Computed values

MgHgPb2As4 [C2] by r2SCAN0 (remark: doubtful: the run may have ended in a false, metastable or unconverged electronic or spin state) -> calculated energy band gap 0.58 eV
CrRh5 [Cmmm], (0 1 0) surface, 5.6-Å-thick slab by DFT-r2SCAN -> E_vac − EF 4.85 eV
V2CrPd [Ama2] by SOGGA (remark: doubtful) -> formation energy -0.05 eV/atom
MnGeO3 [C2/c], (001) surface, 10.3 Å film by DFT-r2SCAN (remark: not the ground state) -> E_surf 1.08 J/m^2
PtCoMn4 [P21/m] by DFT-PBEsol (remark: doubtful) -> formation energy -0.07 eV/atom
MoIr3 [P63/mmc], strontium-on-molybdenum substitution, substituted fraction x = 1/6 by rMS-RPBEl -> substitutional energy 4.02 eV
ZrMo2SiC4 [P3m1], (11-20) surface, 6.8-Å-thick slab by AM05 -> DOS within ~0.2 eV of EF 0.430 states/eV per atom
SrCu2O3 [Cmmm], nitrogen-on-oxygen substitution (3-fold site), substituted fraction x = 1/18 by r2SCAN+rVV10 -> substitutional energy 3.62 eV
Ag3TaSSe3 [R3m], neutral sulfur monovacancy, 32-atom simulation cell by B1WC -> calculated largest eigenvalue gap in the neighborhood of the Fermi level 2.448 eV, calculated energy gap between occupied and unoccupied states 2.448 eV
TiAu2 [I4/mmm], (1 0 1) surface, 9.5-Å-thick slab by DFT-HSE06 -> calculated energy band gap 0.00 eV
NaMn3O6 [C2/m], (0 1 0) surface, 16.9-Å-thick slab by DFT-HSE06 -> maximum atom-resolved spin moment 3.384 μB
In8P5As2Sb [Amm2], selenium-on-arsenic substitution (site 2 of 2), 25% Se doping by DFT-HSE06 -> calculated largest eigenvalue gap in the neighborhood of the Fermi level 0.578 eV, calculated energy gap between occupied and unoccupied states 0.000 eV